{"compound": "Ni2Si", "space_group": "No. 62", "system": "Cl hopping between interstitial positions, at the energy maximum along the 3D migration pathway, 5 Ni and 2 Si around Cl, host Ni pushed off regular sites", "method": "r²SCAN", "minimum Cl-Ni distance [Å]": 2.04, "minimum Cl-Si distance [Å]": 2.39, "distance from Cl to the nearest ideal Ni lattice site (vacant) [Å]": 1.44, "site-to-site distance d for the Cl jump [Å]": 1.64}